Computed values

r2SCAN meta-GGA gives cubic Mn2FeGe [No. 216] an imaginary part of the interband dielectric function at 3 eV of 16 and an imaginary part of the interband dielectric function at 5 eV of 11. r2SCAN meta-GGA gives trigonal CaAl2Si2 [No. 164] an imaginary part of the interband dielectric function at 0.5 eV of 0.75, an imaginary part of the interband dielectric function at 0.75 eV of 0.19, an imaginary part of the interband dielectric function at 1 eV of 0.10, an imaginary part of the interband dielectric function at 1.25 eV of 1.0, an imaginary part of the interband dielectric function at 1.5 eV of 5.7 and an imaginary part of the interband dielectric function at 2 eV of 8.4. r2SCAN meta-GGA predicts that A15 Mo3Os [No. 223] has an imaginary part of the interband dielectric function at 3 eV of 22 and an imaginary part of the interband dielectric function at 5 eV of 18. r2SCAN meta-GGA predicts that trigonal Y2Pd6Sn [No. 164] has an imaginary part of the interband dielectric function at 3 eV of 12 and an imaginary part of the interband dielectric function at 5 eV of 6.0. r2SCAN meta-GGA gives hexagonal Y5Sn3 [No. 193] an imaginary part of the interband dielectric function at 0.5 eV of 22, an imaginary part of the interband dielectric function at 0.75 eV of 18, an imaginary part of the interband dielectric function at 1 eV of 17, an imaginary part of the interband dielectric function at 1.25 eV of 17, an imaginary part of the interband dielectric function at 1.5 eV of 21 and an imaginary part of the interband dielectric function at 2 eV of 19. r2SCAN meta-GGA gives tetragonal Zr5Pd4Zn [No. 123] an imaginary part of the interband dielectric function at 3 eV of 6.3 and an imaginary part of the interband dielectric function at 5 eV of 11. r2SCAN+rVV10 gives telluronevskite (Bi3TeSe2) an imaginary part of the interband dielectric function at 3 eV of 30 and an imaginary part of the interband dielectric function at 5 eV of 3.3. r2SCAN meta-GGA gives orthorhombic ZrPd6Au5 [No. 65] an imaginary part of the interband dielectric function at 3 eV of 14 and an imaginary part of the interband dielectric function at 5 eV of 5.6. r2SCAN meta-GGA gives hexagonal Sc2VB6 [No. 191] an imaginary part of the interband dielectric function at 3 eV of 10 and an imaginary part of the interband dielectric function at 5 eV of 8.1. r2SCAN+U predicts that rhombohedral BaPuO2 [No. 166] has an imaginary part of the interband dielectric function at 3 eV of 2.3 and an imaginary part of the interband dielectric function at 5 eV of 1.8. r2SCAN meta-GGA gives tetragonal IrCu2Zn5 [No. 139] an imaginary part of the interband dielectric function at 3 eV of 12 and an imaginary part of the interband dielectric function at 5 eV of 8.6. r2SCAN meta-GGA predicts that tetragonal BaGa2Al2 [No. 139] has an imaginary part of the interband dielectric function at 0.5 eV of 47, an imaginary part of the interband dielectric function at 0.75 eV of 25, an imaginary part of the interband dielectric function at 1 eV of 22, an imaginary part of the interband dielectric function at 1.25 eV of 21, an imaginary part of the interband dielectric function at 1.5 eV of 27 and an imaginary part of the interband dielectric function at 2 eV of 26. r2SCAN meta-GGA predicts that orthorhombic Lu2Au [No. 62] has an imaginary part of the interband dielectric function at 0.5 eV of 46, an imaginary part of the interband dielectric function at 0.75 eV of 31, an imaginary part of the interband dielectric function at 1 eV of 24, an imaginary part of the interband dielectric function at 1.25 eV of 27, an imaginary part of the interband dielectric function at 1.5 eV of 22 and an imaginary part of the interband dielectric function at 2 eV of 19. r2SCAN meta-GGA predicts that tetragonal Ag3Al [No. 139] has an imaginary part of the interband dielectric function at 3 eV of 8.5 and an imaginary part of the interband dielectric function at 5 eV of 3.9. r2SCAN meta-GGA gives monoclinic Mg8Ga2Ge [No. 12] an imaginary part of the interband dielectric function at 0.5 eV of 49, an imaginary part of the interband dielectric function at 0.75 eV of 42, an imaginary part of the interband dielectric function at 1 eV of 38, an imaginary part of the interband dielectric function at 1.25 eV of 38, an imaginary part of the interband dielectric function at 1.5 eV of 42 and an imaginary part of the interband dielectric function at 2 eV of 35. r2SCAN meta-GGA predicts that HfZn2Si [P4/mmm] has an imaginary part of the interband dielectric function at 3 eV of 22 and an imaginary part of the interband dielectric function at 5 eV of 11. r2SCAN meta-GGA predicts that tetragonal SrPdIn6 [No. 123] has an imaginary part of the interband dielectric function at 3 eV of 13 and an imaginary part of the interband dielectric function at 5 eV of 4.1. r2SCAN meta-GGA predicts that tetragonal YZr4Co5 [No. 123] has an imaginary part of the interband dielectric function at 3 eV of 17 and an imaginary part of the interband dielectric function at 5 eV of 12. r2SCAN meta-GGA gives tetragonal Ta2Nb5W [No. 139] an imaginary part of the interband dielectric function at 0.5 eV of 57, an imaginary part of the interband dielectric function at 0.75 eV of 17, an imaginary part of the interband dielectric function at 1 eV of 9.8, an imaginary part of the interband dielectric function at 1.25 eV of 9.8, an imaginary part of the interband dielectric function at 1.5 eV of 12 and an imaginary part of the interband dielectric function at 2 eV of 17. r2SCAN meta-GGA gives rhombohedral MgGa12Al7 [No. 148] an imaginary part of the interband dielectric function at 3 eV of 8.0 and an imaginary part of the interband dielectric function at 5 eV of 1.8. r2SCAN meta-GGA gives orthorhombic InSn2S4 [No. 65] an imaginary part of the interband dielectric function at 0.5 eV of 2.9, an imaginary part of the interband dielectric function at 0.75 eV of 1.4, an imaginary part of the interband dielectric function at 1 eV of 0.75, an imaginary part of the interband dielectric function at 1.25 eV of 0.55, an imaginary part of the interband dielectric function at 1.5 eV of 2.5 and an imaginary part of the interband dielectric function at 2 eV of 7.8. r2SCAN+rVV10 gives monoclinic K3AuI [No. 11] an imaginary part of the interband dielectric function at 0.5 eV of 13, an imaginary part of the interband dielectric function at 0.75 eV of 11, an imaginary part of the interband dielectric function at 1 eV of 4.0, an imaginary part of the interband dielectric function at 1.25 eV of 4.0, an imaginary part of the interband dielectric function at 1.5 eV of 1.8 and an imaginary part of the interband dielectric function at 2 eV of 3.7. r2SCAN meta-GGA gives Mg6In5Ga [C2/m] an imaginary part of the interband dielectric function at 0.5 eV of 63, an imaginary part of the interband dielectric function at 0.75 eV of 51, an imaginary part of the interband dielectric function at 1 eV of 22, an imaginary part of the interband dielectric function at 1.25 eV of 38, an imaginary part of the interband dielectric function at 1.5 eV of 28 and an imaginary part of the interband dielectric function at 2 eV of 18. r2SCAN meta-GGA predicts that cubic Hf2CoCu [No. 225] has an imaginary part of the interband dielectric function at 3 eV of 12 and an imaginary part of the interband dielectric function at 5 eV of 11. r2SCAN meta-GGA predicts that orthorhombic IrZn2 [No. 62] has an imaginary part of the interband dielectric function at 0.5 eV of 46, an imaginary part of the interband dielectric function at 0.75 eV of 35, an imaginary part of the interband dielectric function at 1 eV of 22, an imaginary part of the interband dielectric function at 1.25 eV of 15, an imaginary part of the interband dielectric function at 1.5 eV of 14 and an imaginary part of the interband dielectric function at 2 eV of 21. r2SCAN meta-GGA gives cubic V3Fe [No. 223] an imaginary part of the interband dielectric function at 0.5 eV of 104, an imaginary part of the interband dielectric function at 0.75 eV of 92, an imaginary part of the interband dielectric function at 1 eV of 74, an imaginary part of the interband dielectric function at 1.25 eV of 66, an imaginary part of the interband dielectric function at 1.5 eV of 55 and an imaginary part of the interband dielectric function at 2 eV of 34. r2SCAN+rVV10 predicts that monoclinic Y6AuTe3Se2 [No. 12] has an imaginary part of the interband dielectric function at 3 eV of 4.6 and an imaginary part of the interband dielectric function at 5 eV of 8.2. r2SCAN meta-GGA predicts that tetragonal Y2Sc2Sn2O [No. 139] has an imaginary part of the interband dielectric function at 0.5 eV of 30, an imaginary part of the interband dielectric function at 0.75 eV of 20, an imaginary part of the interband dielectric function at 1 eV of 16, an imaginary part of the interband dielectric function at 1.25 eV of 13, an imaginary part of the interband dielectric function at 1.5 eV of 14 and an imaginary part of the interband dielectric function at 2 eV of 18. r2SCAN meta-GGA gives Y3PdGa3Ge2 [P-62m] an imaginary part of the interband dielectric function at 0.5 eV of 28, an imaginary part of the interband dielectric function at 0.75 eV of 26, an imaginary part of the interband dielectric function at 1 eV of 19, an imaginary part of the interband dielectric function at 1.25 eV of 24, an imaginary part of the interband dielectric function at 1.5 eV of 25 and an imaginary part of the interband dielectric function at 2 eV of 22. r2SCAN meta-GGA predicts that cubic ZrFe4Zn [No. 216] has an imaginary part of the interband dielectric function at 0.5 eV of 72, an imaginary part of the interband dielectric function at 0.75 eV of 69, an imaginary part of the interband dielectric function at 1 eV of 51, an imaginary part of the interband dielectric function at 1.25 eV of 37, an imaginary part of the interband dielectric function at 1.5 eV of 30 and an imaginary part of the interband dielectric function at 2 eV of 21. r2SCAN meta-GGA gives Cu15AuAl4 [P4/mmm] an imaginary part of the interband dielectric function at 0.5 eV of 73, an imaginary part of the interband dielectric function at 0.75 eV of 25, an imaginary part of the interband dielectric function at 1 eV of 14, an imaginary part of the interband dielectric function at 1.25 eV of 14, an imaginary part of the interband dielectric function at 1.5 eV of 7.2 and an imaginary part of the interband dielectric function at 2 eV of 3.7. r2SCAN meta-GGA predicts that VWIr6 [P-6m2] has an imaginary part of the interband dielectric function at 0.5 eV of 34, an imaginary part of the interband dielectric function at 0.75 eV of 39, an imaginary part of the interband dielectric function at 1 eV of 40, an imaginary part of the interband dielectric function at 1.25 eV of 32, an imaginary part of the interband dielectric function at 1.5 eV of 40 and an imaginary part of the interband dielectric function at 2 eV of 40.